{"formula": "LuTaO4", "sg": "I41/amd", "xc": "PBEsol", "bulk modulus K [GPa]": 150}
{"formula": "HgTe (mercury(II) telluride)", "sg": "P3221", "xc": "WC", "heat of formation [eV per atom]": -0.09, "experimental value": "HgTe (F-43m): formation enthalpy = -33.9 kJ/mol (298 K)"}